Task: estimate the SevenNet-0 (machine-learned potential) result for InGa<sub>2</sub>AlSb<sub>4</sub> (R3m).
Answer: E<sub>f</sub> -0.1 eV/atom

Q: What does PBEsol give for Zr5Ir (Cmmm)?
A: The E<sub>f</sub> is -0.3 eV/atom.

Q: What does r²SCAN give for RbCeS<sub>2</sub> (R-3m) (+2.4% strain along the [1-100] axis, no transverse cell relaxation)?
A: The lowest q = 0 optical phonon frequency ν<sub>opt</sub> (minus sign if imaginary) is 64.96 cm⁻¹.

Task: estimate the r2SCAN+rVV10 result for 2H-YCuO<sub>2</sub> (-0.5% equibiaxial strain in (0001)).
Answer: atomic volume 15 Å3/atom